First-principles data

Si–N bond cleavage in the silicon nitride cluster model Si(NHSiH3)2(OH)-NHSiH3 by F⁻ with NH4⁺ in aqueous solution (with 3 extra waters treated explicitly, 1 mol L⁻¹ preassembled etchant, via an associative path other than the lowest path identified) was studied in r2SCAN-D4/SMD//B3LYP-D4 (remark: this method missed its lab check; ωB97M-V's Si-N barriers are far below those from measured etch rates), where its free energy of activation ΔG_act (25 °C, max. rise from reactants or any prior minimum) equals 42.6 kJ/mol. Within r2SCAN+rVV10 on rev-vdW-DF2 geometries, an ordered monolayer of the phosphonic acid C8H19O3P (R-PO(OH)2 → RPO3H* + H*, R = octyl, H* on a surface anion) on pristine (110) surface of rutile GeO2 (molecules packed at 2.8 per nm², 1 to a cell) (remark: not checked against measurements; sensitive to the slab's thickness) is found to have a per-molecule reaction energy ΔE_r (from the uncoated surface and gaseous reactant, ΔE_r < 0 favorable) of -4.01 eV. Al_Sn-Ga_Sn in rutile SnO2 (charge -1, spin 1/2, about Cs symmetry, nucleus: Sn with 6 O at 2.06 to 2.09 Å, 4.75 Å from the atom with the most spin) was studied in PBEsol on HSE06 geometries, where its local spin population from Voronoi analysis equals -0.001 electrons. A surface Co atom (bonded to 9 Co, and to C of the adsorbate; 0.1 Å above the adsorbate-free surface's top heavy atom) beside intact adsorbed W(CO)6 on bare Co(0001) slab (surface coverage 1.19 nm⁻²) was studied in RPBE ΔSCF on r2SCAN+rVV10 geometries (remark: its lab check passed, but had no case like this; at best metastable, as a reacted form is lower; about the mean of a spin-split line), where its cobalt 2p3/2 core-electron binding energy shift (ΔCEBE) from the same level in the substrate equals 0.10 eV. Within HSE06 hybrid DFT, Ru on Dy's site in Dy2O3 [Ia-3] (on the 8a site with 6 O neighbours at a mean 2.28 Å) is found to have a shortest Ru–O bond length, q = +2 of 1.97 Å, a Ru off-site displacement, q = +2 of 0.00 Å, a shortest Ru–O bond length, q = +1 of 2.04 Å, a Ru off-site displacement, q = +1 of 0.00 Å, a shortest Ru–O bond length, q = 0 of 2.10 Å and a Ru off-site displacement, q = 0 of 0.00 Å. Within PBE0-D3(BJ)/SMD//B3LYP-D4, the aqueous oxidation of the Si-Si bond of SiH(OSiH3)2-SiH3 (a cluster model of silicon's native oxide) by peracetic acid with HF (3 extra explicit H2O, preassociated etchant at 1 mol/L, multistep oxidation) (remark: this method missed its lab check; the change with temperature is unreliable) is found to have a log10 k (Eyring, per bond, k in s⁻¹, 80 °C, 1 M preassociated etchant) of -1.4. Within r2SCAN meta-GGA, Pt at the [1-100](11-21) STGB in hcp Ru (tilt axis [1-100], boundary plane (11-21)) (most favorable segregation site, 1 solute per 0.84 nm²) is found to have a d_min(Pt-Ru) at the Pt solute of 2.62 Å, a Bader charge of the Pt solute of -0.59 e, a m_Hirshfeld of the Pt solute of 0.00 μB and a Pt solute Voronoi volume of 14.1 Å3. Within transition-state theory with Eckart tunneling on ωB97M-V//ωB97X-D3(BJ), the gas-phase reaction BCl3 + CH3SH → BCl2SCH3 + HCl (remark: this method missed its lab check on rates) is found to have a log10(k_∞/cm³ molecule⁻¹ s⁻¹) at 100 °C of -23.7, a log10(k_∞/cm³ molecule⁻¹ s⁻¹) at 200 °C of -21.6, a log10(k_∞/cm³ molecule⁻¹ s⁻¹) at 300 °C of -20.2 and a log10(k_∞/cm³ molecule⁻¹ s⁻¹) at 400 °C of -19.2. The reaction O-Zr(NMe2)3* + OH → O-Zr(NMe2)2(NMeCH2)* + H2O (hydrogen abstraction by a radical; following O-H* + Zr(NMe2)4 → O-Zr(NMe2)3* + HNMe2; the grafted Zr is bonded to one O and one OH of the surface) on silanol-terminated SiO2(101) in the α-cristobalite structure, α_OH = 4.9 OH/nm² (single silanols only) (surface supercell of 1.63 nm²) was studied in r2SCAN+rVV10 (remark: the starting surface has a lower form), where its ZPE(separated products) − ZPE(separated reactants) equals -0.01 eV. Within PBE0-D3(BJ)/SMD//B3LYP-D4, wet-etch cleavage of the Si–Sb linkage in Si(OH)3–SbH2 by HF2⁻ in aqueous solution, a cluster model for antimony-doped silicon (extra explicit waters: 3, etchant: 1 M, mechanism: associative) (remark: this method missed its lab check; in ωB97M-V/SMD it lies below a neighboring minimum, so is no barrier from that side) is found to have a G(TS2) − G(separated reactants) for the Si–Sb bond-breaking step at 25 °C of 28.7 kJ/mol. An ordered monolayer of the alcohol C4H10O (R-OH → RO* + H*, R = butyl, H* on a surface anion) on clean hexagonal La2O3(0001) (molecules packed at 2.99 per nm², 2 to a cell) was studied in optB88-vdW on rev-vdW-DF2 geometries (remark: not checked against measurements; includes a rearrangement of the surface), where its per-molecule reaction energy ΔE_r (from the uncoated surface and gaseous reactant, ΔE_r < 0 favorable) equals -1.57 eV. Within HISS, Al on Si's site near the interface of SiO2 on the polar faces of Al0.25Ga0.75N (5.7 Å into the amorphous SiO2 from interface 2, the N face, (000-1), of Al0.25Ga0.75N against SiO2, at a site bonded to 4 O) (remark: one site in one model; includes a wider rearrangement of the stack; involves a charge at which the stack's own anions bond to each other; not converged with the cell's size; the same calculation in HSE06 missed its lab check) is found to have an effective Hubbard correlation energy U of the defect at charge +1 of -0.12 eV.